Calculated properties

Task: estimate the DFT-r2SCAN result for MgF2 (P4_2/mnm, No. 136) (rutile-type structure, in tension along [100], other stresses relaxed).
Answer: bond distance r_Mg–F (bond with the largest elongation, ε_tensile = 12.5%) 2.061 angstrom, bond distance r_Mg–F (bond with the largest elongation, ε_tensile = 15%) 2.090 angstrom, bond distance r_Mg–F (bond with the largest elongation, ε_tensile = 17.5%) 2.123 angstrom, bond distance r_Mg–F (bond with the largest elongation, ε_tensile = 20%) 2.158 angstrom, bond distance r_Mg–F (bond with the largest elongation, ε_tensile = 22.5%) 2.199 angstrom and bond distance r_Mg–F (bond with the largest elongation, ε_tensile = 25%) 2.244 angstrom